Computed values

the Fe-Ni-Al compound FeNiAl2 [P4/mmm] was studied in LDA+SOC, where its theoretical band gap Eg equals 0.00 eV. MgZrSe2 (magnesium zirconium selenide) [P6_3/mmc] was studied in r2SCANh, where its cell volume per atom equals 20.1 Å3/atom. Within PBEsol, the Sc-Fe-Ga compound ScFe2Ga4 [I4/mmm] (under an applied pressure of 4 GPa) is found to have a cell volume per atom of 13.7 Å3/atom. Within PBEsol, Cr2AuSe4 (chromium gold selenide) [Fd-3m] (magnetic configuration: parallel) is found to have a magnetic moment of 0.76 μB per atom. the Ru-Ni compound Ru3Ni [Imm2] was studied in SevenNet-0 (machine-learned potential), where its lowest ω_opt(Γ) (< 0 if imaginary) equals 59.75 cm⁻¹. Within HISS, SrRh2SiGe [I4mm] is found to have a theoretical band gap Eg of 0.00 eV. Within mBEEF, Zr3Ga3Al2 [Pmmm] is found to have an average DOS within approximately ±0.2 eV of the Fermi level of 0.473 states/eV per atom. Within vdW-DF-cx, SnPbSSe [Pm] is found to have a theoretical direct band gap of 0.886 eV. Within r2SCAN, Mn3FeNi2 [P4/mmm] is found to have a magnetic moment of 2.50 μB per atom. Ta3AsS6 [P2_1/m] was studied in rev-vdW-DF2, where its average DOS within approximately ±0.4 eV of the Fermi level equals 0.451 states/eV per atom. Within r2SCAN+rVV10+SOC, ZrP12 (zirconium phosphide) [Fm-3m] is found to have a ΔEf of 0.79 eV/atom. Within PBEsol, CsRbNaYCl6 [F-43m] (biaxial ε∥ = -1.6%, (001) plane) is found to have a lowest ω_opt(Γ) (< 0 if imaginary) of -47.86 cm⁻¹, a mean electronic dielectric constant ε∞ of 2.832, an orientationally averaged refractive index in the long-wavelength limit of 1.683 and a birefringence n∥ − n⊥ relative to the optic axis of 0.000.